Simulation summary

r2SCAN+rVV10 run on GeS₂ (amorphous), reaction S-S + HCl → S-Cl + H-S of one molecule with one S-S bond, at one 2.06 Å bond picked as typical, with the attacked S bonded to 1 S and 1 Ge, and the leaving S to 1 S and 1 Ge at an angle of 95° to the bond, at the transition state (remark: a learned potential made the glass; other bonds change too; the highest of 2 saddles) finished: net charge on the attacked S by Bader partitioning = 0.02 e, partial charge (Bader) on the leaving S = -0.62 e, Bader charge on the Cl atom of the molecule = -0.29 e, AIM charge on the hydrogen atom being transferred = 0.20 e